[r²SCAN] NiRhSn4 (space group P4/mmm): net moment = 0.00 μB per atom
[r²SCAN] La3Os (space group Pnma): net moment = 0.00 μB per atom
[r²SCAN] Ag2ZnAl (space group Pmm2): net moment = 0.00 μB per atom
[GGA-PBEsol] Y2Zn17 (space group R-3m): net moment = 0.00 μB per atom
[r²SCANh] Cu2InSe3 (space group Cc): net moment = 0.00 μB per atom
[r²SCAN] CaCu4Al8 (space group I4/mmm): net moment = 0.00 μB per atom
[r²SCAN+rVV10] Mo2C (space group P-31m): net moment = 0.00 μB per atom
[r²SCAN] Ce2FeO5 (space group Pnma): net moment = 0.00 μB per atom
[r²SCAN+rVV10] CuAlTeS (space group Cc): net moment = 0.00 μB per atom
[r²SCAN] Sc4CoNi2 (space group I4/mmm): net moment = 0.24 μB per atom
[r²SCAN] ZnTaO3 (space group P-31m): net moment = 0.00 μB per atom
[GGA-PBEsol] Na2PdP (space group Cmcm): net moment = 0.00 μB per atom
[r²SCAN] Y2Pd2In (space group P4/mbm): net moment = 0.00 μB per atom
[r²SCAN] CsGaS2-mC16 (space group C2/c): net moment = 0.00 μB per atom
[r²SCAN+rVV10] SrLa2Te3 (space group C2/m): net moment = 0.00 μB per atom
[r²SCAN] MnCo3Ge2 (space group P-3m1): net moment = 1.03 μB per atom